Simulation summary

At the r2SCAN level, an O atom (bonded to 1 Ga and 2 Zn; 2.64 Å from the defect) at an O vacancy (charge 0; the missing O was bonded to 1 Ga and 3 Zn; nearest metals Ga at 1.4 Å, Zn at 1.6 Å, Zn at 2.2 Å, Zn at 2.3 Å and Zn at 3.2 Å) in Ga-Zn-O in the amorphous phase (Ga:Zn at. ratio 1:2) (remark: such values missed their lab check; a learned potential made the glass) shows a quadrupole coupling C_Q of ¹⁷O of 4.90 MHz and a field-gradient asymmetry η of 0.51.
According to HSE06, the B_C–As_Si complex in 4H-SiC (4H, q = +1, S = 1/2, C(k) and Si(k) sites, approximately C1 symmetry) (remark: probably depends on the cell's size) has a net spin on all the As atoms of 0.00 electrons, a net spin on all the B atoms of 0.29 electrons, a net spin on all the C atoms of 0.55 electrons and a net spin on all the Si atoms of 0.16 electrons.
According to rev-vdW-DF2, the reaction Ti(N(CH3)2)3(Cp)* → Ti(cyclo[CCHCHCHCH])(N(CH3)2)3* + H* on Si-terminated C54-TiSi2(111) precovered with 7.7 CH3 per nm² (cell cross-section 1.82 nm^2) (remark: this method missed its lab check on clean surfaces' barriers; the barrier may be too high, as the path starts above the reactants' lowest state; the surface itself rearranges; the layer rearranges into a higher form than its reference, and a lower one may exist; the clean surface was searched harder than the layer; it binds differently on the clean surface) has an energy of the transition state less that on the clean surface, both relative to the gas of 2.39 eV.
At the r²SCAN+rVV10 on rescaled r²SCAN geometries level, F_i in VSi2 [P6_222, #180] (HF and H2 partial pressures of 1 bar each, compound formation neglected) (remark: not checked against measurements) shows a log10 of the solubility in F atoms per host atom (100 °C) of -60.2, a log10 of the solubility in F atoms per host atom (400 °C) of -35.5 and a log10 of the solubility in F atoms per host atom (800 °C) of -24.0.
At the optB88-vdW//rev-vdW-DF2 level, the surface reaction H2O(ads) → OH(ads) + H(ads) on Ru(10-15) precovered with 1.8 ethylcyclopentadienyl groups per nm² (cell cross-section 1.69 nm^2) (remark: the same calculation in rev-vdW-DF2 missed its lab check on clean surfaces' barriers; the clean surface's cell may differ in width) shows an energy of the transition state less that on the clean surface, both relative to the gas of 0.15 eV.
According to r2SCAN, a Ga atom (bonded to 4 O; 3.92 Å from the defect) at interstitial H (charge -1; as H on metal; nearest metals Ga at 1.5 Å, Ga at 2.5 Å, Ga at 2.7 Å, In at 2.9 Å and In at 3.2 Å) in amorphous multicomponent oxide with In, Ga and Zn cations in a mole ratio of 2:3:1 (remark: such values missed their lab check; a learned potential made the glass; usually not the lowest form at this charge) has a quadrupole coupling C_Q of ⁷¹Ga of 11.3 MHz and a field-gradient asymmetry η of 0.44.
According to r²SCAN on HSE06 geometries, the Cr_i–Ga_Si complex in c-Si (charge 0, spin 5/2, about C3v symmetry, nucleus: Si with 4 Si at 2.35 to 2.36 Å, 4.55 Å from the atom with the most spin, mean of 3 alike) (remark: the isotropic part lacks core polarization) has an isotropic ²⁹Si hyperfine coupling a of -3.37 MHz and an axial ²⁹Si hyperfine coupling b (A∥ = a + 2b) of -0.16 MHz.
At the r²SCAN+rVV10 level, one He atom in glassy TiSi2O6 (at one cell's bottleneck, in a ring of 3 Ti, 3 Si and 6 O atoms, centred 2.24 Å from the nearest atom of the undisturbed glass, closest contact He to O 2.38 Å) (remark: a learned potential made the glass) shows a length of the hop over the barrier of 6.4 Å, a largest net move of an atom of the glass in the hop over the barrier of 0.0 Å, a barrier of that single hop from its shallower side (at coarser settings) of 0.30 eV and a barrier of that single hop from its deeper side (at coarser settings) of 0.31 eV.
According to ωB97X-D3(BJ), the reactant complex of the gas-phase protolysis Ga(C2H5)3 + CH3CH2OH → Ga(CH3CH2O)(C2H5)2 + C2H6 (singlet) has a H-C distance (bond that the reaction forms) of 2.80 Å and a H-C Mayer bond order (bond that the reaction forms) of 0.00.
According to DD-PBE0 on HSE06 geometries, the N_O–F_O complex in hexagonal La2O3 [P-3m1, #164] (defect charge -1, electron spin 1/2, sites O (CN 6, ⟨O–La⟩ = 2.73 Å) and O (CN 4, ⟨O–La⟩ = 2.39 Å), point symmetry close to Cs) (remark: this charge is never the stable one; the defect's images may have set the spin's place) has a net spin on all the F atoms of 0.01 electrons, a net spin on all the La atoms of 0.52 electrons, a net spin on all the N atoms of 0.06 electrons and a net spin on all the O atoms of 0.41 electrons.
According to PBEsol, the band of the O-H stretch of OH bonded to Si (2 modes per cell) at the reacting site before the step O-H* + SiMe3(OMe) → O-SiMe2(OMe)* + CH4 on amorphous SiO2 slab bearing 4.1 OH per square nanometer of surface (supercell cross-section 1.5 nm²) (remark: such values missed their lab check in r2SCAN+rVV10; one small patch, and a learned potential made the glass) has a harmonic wavenumber (intensity-weighted mean) of 3740 cm-1.
According to optB88-vdW//rev-vdW-DF2, a SiH3CH3 adsorbate on Si-terminated CoSi2(111) bearing 5.4 Co atoms nm⁻² (cell cross-section 1.12 nm^2) (remark: the same calculation in rev-vdW-DF2 missed its lab check on clean surfaces; an adsorbed state may be short-lived; it may split as it lands) has an adsorption energy (negative if bound) of -1.75 eV.
At the LDA on r²SCAN+rVV10 geometries level, a substrate-free HfO2 film with a thickness of 6 cation layers, cut parallel to the (100) plane of the polar Pca21 crystal (polar axis c, 1×2 cell, bare, doped with 1 N for O and 1 F for O per 51 Å² cell, dopants in the middle layers) (remark: not checked against measurements; the doped film is only metastable) shows a solution energy (taking up HF and NH3 and giving off H2O) of 1.931 eV per N and a magnitude of the change on doping in the vacuum-level step of 0.10 eV.
According to HSE06 on r²SCAN+rVV10 geometries, a ZrSSe (Se-Zr-S from the bottom) on ZrSe2 bilayer in AbC AbC stacking (stacking listed bottom to top, anions in uppercase, layers strained to a common in-plane lattice constant) (remark: not checked against measurements) has a calculated band gap of 1.06 eV.
According to HSE06, the O_2Ge≡Si• center near the SiO2/Ge(001) interface (a-SiO2, 1.1 Å from interface 2, E_F at Ge VBM, chemical potential from the H2 molecule) (remark: one site in one model; a nearby site is lower; a lower state of another sort isn't counted; not checked against measurements) has a formation energy from the H-passivated site (charge 0) of 1.50 eV.
At the rev-vdW-DF2 level, an ordered monolayer of the carboxylic acid C19H38O2 (R-COOH → RCOO* + ½ H2, R = octadecyl) on clean Co(0001) single-crystal surface (3.81 molecules per square nanometre, with 1 in the computational cell) shows a number of gauche bonds in the tails of 0 per cell, a mean number of bonds to the surface of 2 per molecule and a mean bond length from the molecule's O to the surface's Co of 1.97 Å.
At the rev-vdW-DF2 level, a layer of adsorbed C2H5 on Al-terminated D0₂₃-ZrAl3(110) (cell cross-section 1.47 nm^2) (remark: not checked against measurements; the surface itself rearranges) shows a mean formation energy per adsorbate (8.2 per nm², against CH4(g) and H2(g)) of 1.42 eV.
At the r²SCAN+rVV10 level, the reaction Ge-Se + HF → Ge-F + H-Se of one molecule with one Ge-Se bond in glassy GeSe2 (in the product state after cleavage of one typical Ge–Se bond (length 2.41 Å, Ge–Se–Ge angle 103°, Ge center bound to 4 Se, departing Se to 2 Ge)) (remark: a learned potential made the glass) shows a Bader charge of the attacked Ge of 1.31 e, a Bader charge of the leaving Se of -0.09 e, a Bader charge of the molecule's F of -0.76 e and a Bader charge of the transferred H of -0.05 e.
According to HSE06 ΔSCF, a C atom (bonded to 2 H at 1.09 to 1.10 Å and 2 C at 1.61 Å; bonded to the added H; 0.5 Å into the 4H-SiC from the interface at the Si face (0001) of 4H-SiC) at a regular C-C bond with added 2 H (charge 0; 0.6 Å into the 4H-SiC from the interface at the Si face (0001) of 4H-SiC) in a stack of model 4 of SiO2 on polar 4H-SiC surfaces (remark: atoms' shifts narrowly missed their lab check; one small model of the interface; the named bond stays whole, and another breaks) has a core-level C 1s binding-energy shift (relative to the same atom without the defect) of -0.48 eV.
At the HSE06 on r²SCAN geometries level, an O atom (neighbours In at 2.10 Å (which has 5 O), In at 2.13 Å (5 O), In at 2.20 Å (5 O); 2.62 Å from the defect) at an O vacancy holding one H (charge +1; as H on metal; the missing O was bonded to 4 In; nearest metals In at 2.1 Å, In at 2.2 Å, In at 2.4 Å, In at 2.8 Å and Zn at 3.7 Å) in In-Zn-O in the amorphous phase (In:Zn at. ratio 2:1) (remark: such values missed their lab check; a learned potential made the glass; the structure isn't a minimum in HSE06) shows a quadrupole coupling C_Q of ¹⁷O of 4.66 MHz and a field-gradient asymmetry η of 0.43.
At the DD-RSH-CAM level, B_Al in wurtzite AlN shows a highest stable charge of 1 e.
According to PBEsol, Pt substituting for Mo at a ⟨100⟩ edge dislocation in Mo [Im-3m, #229] (b = ⟨100⟩, line direction ⟨011⟩, slip plane (011), defect spacing of 8.9 Å along the line) has a distance from Pt to its nearest atom (at the core) of 2.58 Å, a Löwdin charge of Pt (at the core) of 0.37 e, a distance of its best site from the core's centre of 1.7 Å and an excess Voronoi volume of its best site in the clean core of -6.2 %.
At the r²SCAN+rVV10 level, the reaction W-O + NH3 → W-NH2 + H-O of one molecule with one W-O bond in glassy WO3 (for one 1.7 Å W–O bond taken as typical, the attacked W having 5 O neighbours and the leaving O having 1 W neighbours) (remark: this method missed its lab check on reaction energies; a learned potential made the glass; its cells are open ones, with large voids; the search is unsure in glasses with a metal; the attacked bond doesn't fully break) shows a free energy of reaction (each gas at 1 bar, 25 °C) of 0.07 eV, a free energy of reaction (each gas at 1 bar, 400 °C) of 0.67 eV and a free energy of reaction (each gas at 1 bar, 900 °C) of 1.41 eV.
According to harmonic transition-state theory on RPBE//rev-vdW-DF2, the surface reaction cyclo[C(O)CH2CH2CCHCH2CH2CH](ads) → cyclo[C(O)CCH2CH2CHCCH2CH2](ads) + H(ads) on Pt(111) has a log10 of the forward rate constant in s⁻¹ (200 °C) of 6.9, a log10 of the forward rate constant in s⁻¹ (300 °C) of 8.0, a log10 of the forward rate constant in s⁻¹ (400 °C) of 8.7 and a log10 of the backward rate constant in s⁻¹ (300 °C, per site at unit coverages) of 7.5.